First-principles data

## ZnO (zinc monoxide), Na incorporated on the Zn sublattice paired with Cu incorporated on the Zn sublattice, charge 0, spin 1, about Cs symmetry, nucleus: Cu with 4 O at 1.84 to 1.93 Å, part of the defect and with the most spin
DD-PBE0 on HSE06 geometries results
remark: transition-metal guests' couplings missed their lab check; much of the isotropic part may be the PAW potential's error; the orbital term is left out, and may be large
isotropic ⁶³Cu hyperfine coupling a: -266 MHz

## amorphous InGaZnO_x (In/Ga/Zn molar ratio 2/1/1), Ga atom (with a share of the trapped electrons; neighbours O at 1.85, 1.85 and 1.99 Å; nearest metal Ga at 2.41 Å; 1.76 Å from the defect) at an O vacancy with one H 2.2 Å away (charge -1; as H on metal; the missing O was bonded to 1 In and 2 Ga; the metals nearest to the vacant site are Ga at 1.0 Å, Ga at 1.8 Å, In at 2.7 Å, In at 3.0 Å and Zn at 3.4 Å)
LAK ΔSCF on r2SCAN geometries results
remark: not checked against measurements; a learned potential made the glass; metals trap two of the electrons, and in HSE06 such forms are almost never as stable as charge +1; without the cell's charged background, about 0.2 eV higher per unit of positive charge
core-level Ga 2p binding-energy shift (relative to its element's mean in the defect-free film): -0.57 eV

## Ir(111), with a quarter layer of O in fcc hollows (2×2), gain peak (mostly the C-H stretch of CH2 bonded to two C; the higher in wavenumber of 2 such) in the infrared difference spectrum (after less before, reacting groups only, field normal to the surface, 20 cm-1 line width) of the step Ru(EtCp)2 → C14H17Ru* + H* (Ru(EtCp)2 dissociates at a C-H bond of an ethyl's CH3), 1.0 nm² cell
r2SCAN+rVV10 results
remark: not checked against measurements; the product may have lower forms
infrared intensity gained (per cell, as that of one line of the same height): 6.2 km/mol

## NiSi2 (Fm-3m), randomly placed Pt atoms on Ni sites, 2.9 per 100 lattice sites, or 9% of the Ni sites
DFT (PBEsol) results
typical distance from Pt to the nearest Pt: 3.90 Å
typical distance from Pt to the nearest Ni: 3.82 Å
typical distance from Pt to the nearest Si: 2.45 Å
typical distance from Ni to the nearest Ni: 3.79 Å
typical distance from Ni to the nearest Si: 2.32 Å
typical distance from Si to the nearest Si: 2.64 Å

## vacuum-separated Hf0.5Zr0.5O2 (100) slab containing 6 cation planes and constructed from the nonpolar orthorhombic structure (space group Pbcn), indexed on a 4.9 × 5.7 × 5.2 Å cell, Hf and Zr in alternate planes, with 1 HF taken up on each face per 30 Å² cell
r2SCAN+rVV10 results
remark: not checked against measurements
change from the bulk in the spacing between cation layers 1 and 2 (counted from the surface, mean of both faces): -1.4 %
change from the bulk in the spacing between cation layers 2 and 3 (counted from the surface, mean of both faces): 0.7 %
change from the bulk in the spacing between cation layers 3 and 4 (counted from the surface, mean of both faces): -0.3 %

## amorphous indium-gallium oxide (1:2 In:Ga), O atom (bonded to 2 In and 2 Ga; 2.79 Å from the defect) at interstitial H (charge -1; as H on metal; nearest metals In at 1.8 Å, In at 1.9 Å, Ga at 2.6 Å, Ga at 3.0 Å and Ga at 3.1 Å)
LAK on r2SCAN geometries results
remark: such values missed their lab check; a learned potential made the glass; usually not the lowest form at this charge; includes a lasting rearrangement of the glass
quadrupole coupling C_Q of ¹⁷O: -2.85 MHz

## InGaZnO4 in the amorphous phase, In atom (neighbours O at 2.13, 2.14, 2.15, 2.16 and 2.25 Å; nearest metal In at 3.18 Å; 4.89 Å from the defect) at an O vacancy with one H 2.7 Å away (charge 0; as H on metal; the missing O was bonded to 1 In, 1 Ga and 1 Zn; the metals nearest to the vacant site are In at 2.0 Å, Zn at 2.1 Å, Zn at 2.3 Å, Zn at 3.1 Å and In at 3.2 Å)
LAK on r2SCAN geometries results
remark: a learned potential made the glass; the structure isn't a minimum in HSE06; it may ionize in a larger cell; this form is never the stable one in HSE06
net s spin on the atom (in its PAW sphere): 0.009 electrons
net p spin on the atom (in its PAW sphere): 0.003 electrons
net d spin on the atom (in its PAW sphere): 0.000 electrons

## alpha-cristobalite SiO2 (101) surface carrying 4.9 × 10¹⁴ single silanols/cm², band of the bend of CH bonded to two C and Ru (the 7th highest in wavenumber of 8 such; one mode per cell) at the reacting site after the step Ru(chd)(CO)3 → Ru(chd)(CO)2* + CO (chd = 1,3-cyclohexadiene), 1.6 nm² cell
r2SCAN+rVV10 results
remark: such values missed their lab check in r2SCAN+rVV10; the product may have lower forms
harmonic wavenumber: 926 cm-1

## In2O3 in the amorphous phase, O atom (bonded to 3 In; to 4 In without the defect; 2.57 Å from the defect) at two interstitial H from a split H2 (charge 0; as one H on metal and a hydroxyl; the metals nearest to either H are In at 1.9 Å, In at 2.1 Å, In at 2.6 Å, In at 2.6 Å and In at 3.1 Å)
r2SCAN meta-GGA results
remark: such values missed their lab check; a learned potential made the glass; includes a lasting rearrangement of the glass
quadrupole coupling C_Q of ¹⁷O: 3.42 MHz
field-gradient asymmetry η: 0.45

## amorphous gallium-zinc oxide (5:1 Ga:Zn), O atom (bonded to 3 Ga; to 2 Ga and 1 Zn without the defect; 2.47 Å from the defect) at interstitial H (charge -1; as a hydroxyl; nearest metals Ga at 2.4 Å, Ga at 2.5 Å, Ga at 2.9 Å, Ga at 3.0 Å and Ga at 3.2 Å)
HSE06 on r2SCAN geometries results
remark: such values missed their lab check; a learned potential made the glass; metals trap two of the electrons; includes a lasting rearrangement of the glass
quadrupole coupling C_Q of ¹⁷O: 5.95 MHz

## amorphous In-Ga-Zn oxide (In:Ga:Zn = 1:1:2), Zn atom (bonded to 4 O at 1.90 to 2.06 Å), defect-free, quenched sample 7
LAK on r2SCAN geometries results
remark: such values missed their lab check; a learned potential made the glass
quadrupole coupling C_Q of ⁶⁷Zn: 22.1 MHz

## polar orthorhombic (Pca21) Hf0.5Zr0.5O2 with Gd on 12.5% of the cation sites and compensating vacancies on 3.12% of the O sites, (001) film at +2% biaxial strain, one quasi-random Hf14Zr14Gd4O62 cell, uniform polarization reversal with oxygen crossing the cation planes, through Pbcm
r2SCAN+rVV10 results
remark: 4f levels left out
volume per cation site (at the transition state): 34.63 Å³
calculated band gap (at the transition state): 3.60 eV

## methyl-terminated OSG (SiCOH) with Me/Si ≈ 0.33 (Si30C10O55H30 cell), reaction Si-O + HBr → Si-Br + H-O of one molecule with one Si-O bond, at one 1.61 Å bond picked as typical, with the attacked Si bonded to 4 O, and the leaving O to 2 Si at an angle of 138° to the bond
transition-state theory on r2SCAN+rVV10 results
remark: not checked against measurements; the glass is a bond-switching model; rough, as the saddle's unstable mode wasn't resolved; no tunnelling or back reaction
log10 of the prefactor in s⁻¹ (including the zero-point term, 900 °C): 11.0

## transition state of the gas-phase oxidative addition Ir(hfac)(CO)2 + NH3 → IrH(hfac)(NH2)(CO)2, singlet path; hfac: hexafluoroacetylacetonate
ωB97X-D3(BJ) results
N-H distance (breaking bond): 1.51 Å
N-H Mayer bond order (breaking bond): 0.37
Ir-N distance (forming bond): 2.04 Å
Ir-N Mayer bond order (forming bond): 0.69
Ir-H distance (forming bond): 1.63 Å
Ir-H Mayer bond order (forming bond): 0.63

## TiB2 (titanium diboride) (#191), Be incorporated on the B sublattice
RPBE on r2SCAN geometries results
remark: not checked against measurements; may not be converged with the cell's size
solution energy (against bulk Be and bulk B): 1.25 eV

## a shorted capacitor of wurtzite Al0.67Sc0.33N (0001) between Mo(110) electrodes, 8 cation planes thick, ordered alloy with zigzag chains of the rarer cation, bcc Mo strained to fit the film, single domain, with Mg in place of all the outermost cations at its top interface, polarized toward the top interface
r2SCAN+rVV10 results
remark: not checked against measurements
mean out-of-plane polar cation-anion offset in the bulk: 0.50 Å